Calculated properties

formula; system; functional; remark; result
interstitial Ag near the interface of amorphous HfO2 on amorphous In3GaZn2O8; 0.5 Å into the amorphous In3GaZn2O8 from interface 2, bonded to 4 O at charge +3, bonded to 3 O + 1 Zn at charge +1; TASK; "one site in one model; the glass itself may hold the carrier; includes a wider rearrangement of the stack; the same calculation in HSE06 missed its lab check"; E_t − E_v (+2/+1), a-In₃GaZn₂O₈ 0.23 eV
V_O plus 2 N replacing 2 neighboring O, near the a-Al₂O₃/a-In₃GaZn₂O₈ heterointerface; 0.4 Å into the amorphous In3GaZn2O8 from interface 1; r2SCAN; "one site in one model; the glass itself may hold the carrier; includes a wider rearrangement of the stack; an unsure charge correction; the same calculation in HSE06 missed its lab check"; E_t − E_v (+4/+1), a-In₃GaZn₂O₈ 0.73 eV